Simulation summary

[LDA] Ga₂MgNb (space group P4/mmm): electronic DOS in a window of about ±0.2 eV centered on the Fermi energy = 0.520 states/eV per atom, average Fermi velocity = 5.451 10⁵ m/s, Voigt–Reuss–Hill shear modulus = 59.57 GPa, E_VRH = 153.1 GPa, elastic constant C11 = 165.1 GPa, elastic constant C12 = 85.05 GPa
[GGA-PBEsol] rhombohedral perovskite AlBiO₃, +1.6% isotropic strain within the (112̄0) plane: strain energy Es = 4.563 meV per atom, mean biaxial stress (tension positive) = 4.034 GPa
[r²SCAN+D3(BJ)] SSe₅Sn₃ (space group P3m1), in the Pt₃SSe₅ lattice: lowest zone-center optical phonon frequency (negative if imaginary) = 45.77 cm-1
[PET-OMat-S (machine-learned potential)] Cs2RbBi3Te2SSe3 (space group P1): formation enthalpy = -0.70 eV per atom
[PBEsol+SOC] GaGdO₃ (space group R3̄c), in the GdAlO₃ lattice: calculated energy gap = 3.15 eV
[LDA] AlAs₂In₂Sb (space group Imm2): formation enthalpy = -0.22 eV per atom
[r²SCAN] Al₂GaIn₃P₆ (space group Pmm2): atomic volume = 22.9 Å^3/atom
[HSE] GaNiTa (space group F4̄3m), (001) plane strained biaxially by +2%, remaining dimensions unchanged: calculated energy gap = 0.37 eV